Simulation summary

## NH₄VO₂(SO₄)·3H₂O in P2₁
r2SCAN+rVV10 results
nearest-neighbour bond length d(H–O): 0.97 angstrom
nearest-neighbour bond length d(N–H): 1.02 angstrom
nearest-neighbour bond length d(S–O): 1.45 angstrom
nearest-neighbour bond length d(V–O): 1.60 angstrom

## Al₆ZnFe₅ in Cmmm
r2SCAN results
nearest-neighbour bond length d(Fe–Al): 2.58 angstrom
nearest-neighbour bond length d(Fe–Zn): 2.60 angstrom
Al–Al nearest-neighbor distance: 2.61 angstrom

## Ba2Zn4InSi3 in P-4m2
r2SCAN results
nearest-neighbour bond length d(Zn–Si): 2.52 angstrom
nearest-neighbour bond length d(Zn–In): 2.72 angstrom
nearest-neighbour bond length d(Ba–Si): 3.38 angstrom

## Sc2Zn16Ge in R3m
r2SCAN results
Zn–Zn nearest-neighbor distance: 2.47 angstrom
nearest-neighbour bond length d(Zn–Ge): 2.53 angstrom
nearest-neighbour bond length d(Sc–Ge): 2.87 angstrom
nearest-neighbour bond length d(Sc–Zn): 3.01 angstrom

## La2SeS in P4/mmm
r2SCAN+rVV10 results
nearest-neighbour bond length d(La–S): 2.99 angstrom
nearest-neighbour bond length d(La–Se): 2.99 angstrom

## Ba9Y2Si6O24 in R-3
r2SCAN results
nearest-neighbour bond length d(Si–O): 1.60 angstrom
nearest-neighbour bond length d(Y–O): 2.21 angstrom
nearest-neighbour bond length d(Ba–O): 2.52 angstrom

## RuCo₂Sr₃O₉ in P1
r2SCAN+U results
nearest-neighbour bond length d(Co–O): 1.81 angstrom
nearest-neighbour bond length d(Ru–O): 1.90 angstrom
nearest-neighbour bond length d(Sr–O): 2.67 angstrom

## AlRuLa₂ in Cm
r2SCAN results
nearest-neighbour bond length d(Ru–Al): 2.55 angstrom
nearest-neighbour bond length d(La–Ru): 2.85 angstrom

## Rh₂Ni₅Cr₅ in C2/m
r2SCAN results
Cr–Cr nearest-neighbor distance: 2.51 angstrom
Ni–Ni nearest-neighbor distance: 2.53 angstrom
nearest-neighbour bond length d(Cr–Rh): 2.54 angstrom
nearest-neighbour bond length d(Ni–Rh): 2.56 angstrom

## PuAg₃Li₂O₆ in C2/m
r2SCAN+U results
nearest-neighbour bond length d(Pu–O): 2.01 angstrom
nearest-neighbour bond length d(Ag–O): 2.06 angstrom
nearest-neighbour bond length d(Li–O): 2.10 angstrom

## AlAgGe₂O₆ in C2/c
r2SCAN results
nearest-neighbour bond length d(Ge–O): 1.71 angstrom
nearest-neighbour bond length d(Al–O): 1.73 angstrom
nearest-neighbour bond length d(Ag–O): 2.26 angstrom

## SnAgMg₁₄ in P4/mmm
r2SCAN results
nearest-neighbour bond length d(Mg–Ag): 3.05 angstrom
Mg–Mg nearest-neighbor distance: 3.08 angstrom
nearest-neighbour bond length d(Mg–Sn): 3.11 angstrom

## Ga₂Mg₃Sr in C2/m
r2SCAN results
Ga–Ga nearest-neighbor distance: 2.44 angstrom
nearest-neighbour bond length d(Mg–Ga): 2.73 angstrom
nearest-neighbour bond length d(Sr–Ga): 3.41 angstrom

## VU₃Sb₅ in P6₃/mcm
r2SCAN results
nearest-neighbour bond length d(V–Sb): 2.83 angstrom
Sb–Sb nearest-neighbor distance: 3.11 angstrom
nearest-neighbour bond length d(U–Sb): 3.15 angstrom

## Ga₃Au₄Ag₂ in Cmce
r2SCAN results
nearest-neighbour bond length d(Au–Ga): 2.54 angstrom
nearest-neighbour bond length d(Ag–Au): 2.87 angstrom

## Cd₂Na₂TeO₆ in C2/m
r2SCAN results
nearest-neighbour bond length d(Te–O): 1.94 angstrom
nearest-neighbour bond length d(Cd–O): 2.29 angstrom
nearest-neighbour bond length d(Na–O): 2.40 angstrom

## Ga₅InAg₆ in C2/m
r2SCAN results
nearest-neighbour bond length d(Ag–Ga): 2.69 angstrom
nearest-neighbour bond length d(Ag–In): 2.83 angstrom

## Th₃Mn₂N₆ in I4/mmm
r2SCAN results
nearest-neighbour bond length d(Mn–N): 1.93 angstrom
nearest-neighbour bond length d(Th–N): 2.33 angstrom

## Al₂AgPtTi₂ in P6̄m2
r2SCAN results
nearest-neighbour bond length d(Ag–Al): 2.55 angstrom
nearest-neighbour bond length d(Pt–Al): 2.55 angstrom
Ti–Ti nearest-neighbor distance: 2.73 angstrom

## Pt₄Ca₅Li₄ in I4/m
r2SCAN results
nearest-neighbour bond length d(Li–Pt): 2.67 angstrom
nearest-neighbour bond length d(Ca–Pt): 2.96 angstrom

## Pt₄MgBa₂Sb₃ in P4̄m2
r2SCAN results
nearest-neighbour bond length d(Mg–Pt): 2.70 angstrom
nearest-neighbour bond length d(Pt–Sb): 2.70 angstrom
nearest-neighbour bond length d(Ba–Pt): 3.53 angstrom

## Al₃LiFr₂F₁₂ in R3̄m
r2SCAN results
nearest-neighbour bond length d(Al–F): 1.75 angstrom
nearest-neighbour bond length d(Li–F): 2.07 angstrom
nearest-neighbour bond length d(Fr–F): 3.06 angstrom

## SnGa₅Y₃O₁₄ in P321
r2SCAN results
nearest-neighbour bond length d(Ga–O): 1.81 angstrom
nearest-neighbour bond length d(Sn–O): 2.06 angstrom
nearest-neighbour bond length d(Y–O): 2.25 angstrom

## Pd3AgSb8 in R-3
r2SCAN results
nearest-neighbour bond length d(Pd–Sb): 2.69 angstrom
nearest-neighbour bond length d(Ag–Sb): 2.81 angstrom